Calculated properties

ZnMg2F6 [Pnnm, #58] by DFT-r2SCAN => m*_h,b 5.4 mₑ, hole effective mass along the a axis 15 mₑ